## low-cristobalite SiO2(101) (single-silanol coverage: 4.9 nm⁻²), band of the O-H stretch of weakly hydrogen-bonded OH bonded to Si (one mode per cell) at the reacting site before the step Hf-O-H* + ZnEt2 → Hf-O-ZnEt* + C2H6 (earlier: HfCl4 binds at O-H and loses Cl as HCl, then H2O replaces the grafted group's Cl with OH, releasing HCl (three times)), 1.6 nm² surface cell
DFT (PBEsol) results
remark: not checked against measurements; rough, from few k-points
sum of the two in-plane components of the infrared intensity per cell: 350 km/mol